Calculated properties

According to PBE+D3(BJ), a (001)-oriented GeO<sub>4</sub>Si surface in C2 (12.7 Å thick film) has a valence band maximum below the vacuum level of 8.2 eV.
According to PBEsol, a (010)-oriented brookite titania surface in Pbca (13.8 Å thick film) has a valence band maximum below the vacuum level of 7.8 eV. When TiO2 (anatase, I41/amd) is measured, the ionisation energy is 7.3 eV (valence band maximum relative to vacuum).
At the HSE06 level, the (110) surface of HgTe in F-43m (11.5 Å film) shows a valence band maximum below the vacuum level of 5.3 eV. As measured, HgTe (F-43m) has an ionisation energy of 5.5 eV (photoelectric threshold).
According to optB88-vdW, a two-dimensional (2D) nanosheet of MoSe<sub>4</sub>W in Pmma (2 layers thick) has a valence band maximum below the vacuum level of 5.2 eV.